Computed values

Ca2Cu2Sn (space group Cmmm), constrained to the Y2Cu2Sn lattice
functional: HISS
mean density of states in a window of roughly ±0.2 eV centred on EF: 0.403 states/eV per atom

LaRh2Zn3 (space group P6/mmm), +2% [1-100] uniaxial strain
functional: r2SCAN
mean density of states in a window of roughly ±0.2 eV centred on EF: 0.471 states/eV per atom
energy difference ΔE with respect to the unstrained lattice: 1.513 meV atom⁻¹
uniaxial stress (tension positive): 1.460 GPa

Ba2Zn3 (space group Immm), constrained to the Ca2Zn3 lattice
functional: PBEsol
mean density of states in a window of roughly ±0.2 eV centred on EF: 0.553 states/eV per atom
Drude plasma energy ħω_p averaged over directions: 4.188 eV
(ρλ)_avg over directions: 15.96 10⁻¹⁶ Ω m²

CoRhTa (space group P6_3/mmc), +3% biaxial strain parallel to (0001)
functional: PBEsol
mean density of states in a window of roughly ±0.2 eV centred on EF: 0.985 states/eV per atom
energy difference ΔE with respect to the unstrained lattice: 40.87 meV atom⁻¹
average in-plane stress (tensile positive): 15.35 GPa

CGaHfNb (space group P6_3mc)
functional: LDA
mean density of states in a window of roughly ±0.2 eV centred on EF: 0.262 states/eV per atom

CuSnY2 (space group P4/mmm)
functional: LDA (VWN)
mean density of states in a window of roughly ±0.2 eV centred on EF: 0.924 states/eV per atom
average band velocity magnitude at EF: 2.890 10⁵ m/s

AlC2Hf4Te (space group P-6m2)
functional: AM05
mean density of states in a window of roughly ±0.2 eV centred on EF: 0.204 states/eV per atom

Ir5Mo (space group Cmmm), 16 GPa
functional: GAM
mean density of states in a window of roughly ±0.2 eV centred on EF: 0.741 states/eV per atom

P2SSe2 (space group R-3m), constrained to the As2SSe2 lattice
functional: optB86b-vdW
mean density of states in a window of roughly ±0.2 eV centred on EF: 0.091 states/eV per atom

F6MoSr (space group R-3)
functional: TASK
mean density of states in a window of roughly ±0.2 eV centred on EF: 1.004 states/eV per atom
spin polarisation of the electronic states near the Fermi level: 100 %
highest spin moment of any atom: 1.859 Bohr magnetons

Mo3S5Se (space group Cm)
functional: optB88-vdW
mean density of states in a window of roughly ±0.2 eV centred on EF: 0.471 states/eV per atom

MnCo5Sb (space group P4/mmm)
functional: PBEsol
remark: doubtful: the cells may be in different spin or electronic states, so their differences needn't come from the stated change
mean density of states in a window of roughly ±0.2 eV centred on EF: 1.230 states/eV per atom
spin polarisation of the electronic states near the Fermi level: 27.43 %
highest spin moment of any atom: 1.374 Bohr magnetons

AgCuHf2 (space group P4mm)
functional: rVV10
mean density of states in a window of roughly ±0.2 eV centred on EF: 0.540 states/eV per atom
average band velocity magnitude at EF: 4.712 10⁵ m/s

ordered Ti0.25Hf0.75B (space group Pmm2)
functional: optB86b-vdW
mean density of states in a window of roughly ±0.2 eV centred on EF: 0.593 states/eV per atom

kotulskite (PdTe) (space group P63/mmc), +1% biaxial strain in the (0001) plane
functional: TPSS
mean density of states in a window of roughly ±0.2 eV centred on EF: 0.526 states/eV per atom
average band velocity magnitude at EF: 5.760 10⁵ m/s
energy difference ΔE with respect to the unstrained lattice: 2.138 meV atom⁻¹
average in-plane stress (tensile positive): 1.639 GPa

orthorhombic CuO2Sr
functional: WC
remark: doubtful: a missing or small moment may come from starting with too little spin, or none
mean density of states in a window of roughly ±0.2 eV centred on EF: 0.172 states/eV per atom

AgAuZn2Zr2 (space group P-6m2), 7.5 GPa
functional: r2SCAN
mean density of states in a window of roughly ±0.2 eV centred on EF: 0.494 states/eV per atom

InMgPt2 (space group Pmm2)
functional: r2SCAN
mean density of states in a window of roughly ±0.2 eV centred on EF: 0.254 states/eV per atom
average band velocity magnitude at EF: 10.97 10⁵ m/s

Al2RuTi (space group P4/mmm)
functional: r2SCAN
mean density of states in a window of roughly ±0.2 eV centred on EF: 0.792 states/eV per atom
average band velocity magnitude at EF: 3.450 10⁵ m/s
Voigt–Reuss–Hill shear modulus: 91.17 GPa
VRH-averaged elastic modulus E: 227.9 GPa
stiffness matrix element C11: 271.0 GPa
stiffness matrix element C12: 99.98 GPa

AgSr2 (space group I4/mmm), constrained to the Ba2Ag lattice
functional: r2SCAN
remark: doubtful
mean density of states in a window of roughly ±0.2 eV centred on EF: 1.001 states/eV per atom

CaCu2In (space group P4/mmm)
functional: PBEsol
mean density of states in a window of roughly ±0.2 eV centred on EF: 0.400 states/eV per atom
average band velocity magnitude at EF: 7.446 10⁵ m/s
Voigt–Reuss–Hill shear modulus: 27.37 GPa
VRH-averaged elastic modulus E: 71.98 GPa
stiffness matrix element C11: 108.9 GPa
stiffness matrix element C12: 40.92 GPa

SnVZr (space group I4/mmm)
functional: SOGGA11
mean density of states in a window of roughly ±0.2 eV centred on EF: 0.728 states/eV per atom

CMgY3 (space group Pm-3m)
functional: r2SCAN+SOC
remark: doubtful: the average over energy may be far from the value at the Fermi level itself, and can even change the other way
mean density of states in a window of roughly ±0.2 eV centred on EF: 1.227 states/eV per atom

N3NbTaTi (space group Cm)
functional: MS-PBEl
mean density of states in a window of roughly ±0.2 eV centred on EF: 0.521 states/eV per atom